Computed values

Within DFT (PBEsol), B32 NaTl (+3% biaxial strain in the (110) plane, other dimensions held) is found to have an average DOS within approximately ±0.2 eV of the Fermi level of 0.470 states/eV per atom and an average Fermi velocity of 6.261 10⁵ m/s.

Within DFT (PBE), rhombohedral Mg2SbBr [R-3m] is found to have an average DOS within approximately ±0.2 eV of the Fermi level of 0.071 states/eV per atom.

Within DFT (PBE), orthorhombic Ru3Ni [Pmmm] (+1% biaxial strain in the (001) plane) is found to have an average DOS within approximately ±0.2 eV of the Fermi level of 1.214 states/eV per atom, an average Fermi velocity of 3.767 10⁵ m/s, an E_strained − E_unstrained of 4.523 meV atom⁻¹ and an average of the two in-plane principal stresses (tension taken as positive) of 5.382 GPa.

Within DFT (r2SCAN), orthorhombic TiCoIr [Imma] (on the lattice of WCoIr) is found to have an average DOS within approximately ±0.2 eV of the Fermi level of 1.249 states/eV per atom.

tetragonal Cu2Mn2AsSb [P4mm] was studied in PW91 (remark: not the ground state), where its average DOS within approximately ±0.2 eV of the Fermi level equals 0.579 states/eV per atom, its spin polarization around the Fermi energy equals -42.09 % and its largest local spin magnetic moment μ_spin equals 3.680 μB.

Within DFT-LDA, TiWN2 [R-3m] (at 6 GPa) is found to have an average DOS within approximately ±0.2 eV of the Fermi level of 0.511 states/eV per atom and an average Fermi velocity of 6.159 10⁵ m/s.

Ta3Nb2N5 [Amm2] was studied in DFT-LDA, where its average DOS within approximately ±0.2 eV of the Fermi level equals 0.079 states/eV per atom.

Within DFT (PBEsol), orthorhombic Y3CuAg2Mg3 [Amm2] is found to have an average DOS within approximately ±0.2 eV of the Fermi level of 0.901 states/eV per atom.

Within DFT (r2SCAN), hexagonal RhTe [P63mc] is found to have an average DOS within approximately ±0.2 eV of the Fermi level of 0.581 states/eV per atom and a structural energy difference relative to the P63/mmc form of 201.9 meV atom⁻¹.

monoclinic Pt2PdNiSi4 [Pm] (-1.5% biaxial strain in the (010) plane) was studied in DFT-LDA, where its average DOS within approximately ±0.2 eV of the Fermi level equals 0.249 states/eV per atom, its E_strained − E_unstrained equals 5.052 meV atom⁻¹ and its average of the two in-plane principal stresses (tension taken as positive) equals -4.069 GPa.

Within DFT (PBEsol), tetragonal NbTiN2 [P4/mmm] is found to have an average DOS within approximately ±0.2 eV of the Fermi level of 0.454 states/eV per atom, an average Fermi velocity of 7.997 10⁵ m/s, a Hill shear modulus of 174.0 GPa, a Hill Young's modulus EH of 441.4 GPa, a stiffness matrix element C11 of 531.3 GPa and a stiffness matrix element C12 of 275.9 GPa.

Within SCAN, tetragonal Co2Cu2Al [I4/mmm] is found to have an average DOS within approximately ±0.2 eV of the Fermi level of 0.265 states/eV per atom, a spin polarization around the Fermi energy of 18.60 % and a largest local spin magnetic moment μ_spin of 1.498 μB.

Within RPBE, trigonal HfTiVN3 [P3m1] is found to have an average DOS within approximately ±0.2 eV of the Fermi level of 0.525 states/eV per atom.

Within DFT (r2SCAN), monoclinic NbSb2 [C2/m] (remark: doubtful) is found to have an average DOS within approximately ±0.2 eV of the Fermi level of 0.129 states/eV per atom.

orthorhombic ScBN2 [Pmmn] was studied in DFT (PBE), where its average DOS within approximately ±0.2 eV of the Fermi level equals 0.136 states/eV per atom.

Within DFT (r2SCAN), cubic AlCo [Pm-3m] (on the lattice of TiCo) is found to have an average DOS within approximately ±0.2 eV of the Fermi level of 0.567 states/eV per atom, an average Fermi velocity of 4.198 10⁵ m/s, a spin polarization around the Fermi energy of 28.57 %, a Hill shear modulus of 55.47 GPa, a Hill Young's modulus EH of 128.2 GPa and a stiffness matrix element C11 of 96.11 GPa. When unstrained AlCo (B2, Pm-3m) is measured, the Young's modulus is 294 GPa.

Within DFT (PBE), monoclinic NbMoAs4 [Cm] (+2.4% uniaxial strain along [010]) is found to have an average DOS within approximately ±0.2 eV of the Fermi level of 0.502 states/eV per atom, an E_strained − E_unstrained of 4.543 meV atom⁻¹ and a uniaxial stress (+ tensile, − compressive) of 3.235 GPa.

Within DFT (PBE), trigonal GaAl2NSb2 [P3m1] is found to have an average DOS within approximately ±0.2 eV of the Fermi level of 0.204 states/eV per atom.

hcp Ir (-2% biaxial strain in the (0001) plane) was studied in DFT (PBEsol), where its average DOS within approximately ±0.2 eV of the Fermi level equals 1.121 states/eV per atom, its average Fermi velocity equals 5.861 10⁵ m/s and its average of the two in-plane principal stresses (tension taken as positive) equals -14.78 GPa.

Within DFT (PBE), B2 MgAg [Pm-3m] is found to have an average DOS within approximately ±0.2 eV of the Fermi level of 0.294 states/eV per atom, an average Fermi velocity of 12.80 10⁵ m/s, a Hill shear modulus of 27.72 GPa, a Hill Young's modulus EH of 72.69 GPa, a stiffness matrix element C11 of 79.59 GPa and a stiffness matrix element C12 of 56.30 GPa. In experiments on MgAg (Pm-3m), the C11 is 85.35 GPa (beta', single crystal, 200 K) and the C12 is 56.35 GPa (beta', single crystal, 300 K).

orthorhombic TaV3Si3Ge [Pmm2] was studied in DFT (PBEsol), where its average DOS within approximately ±0.2 eV of the Fermi level equals 0.653 states/eV per atom.

Within vdW-DF-C09, Co7Cu [C2/m] (+0.5% uniaxial strain along [001]) is found to have an average DOS within approximately ±0.2 eV of the Fermi level of 1.108 states/eV per atom, a spin polarization around the Fermi energy of -71.34 % and a largest local spin magnetic moment μ_spin of 1.596 μB.

Within LAK, tetragonal SnSiTe [P4/nmm] (+0.8% biaxial strain in the (001) plane) is found to have an average DOS within approximately ±0.2 eV of the Fermi level of 0.366 states/eV per atom.

rhombohedral Zr2FeCu3 [R-3m] (on the lattice of Zr2FePt3) was studied in optB88-vdW, where its average DOS within approximately ±0.2 eV of the Fermi level equals 1.263 states/eV per atom, its spin polarization around the Fermi energy equals -22.45 % and its largest local spin magnetic moment μ_spin equals 2.235 μB.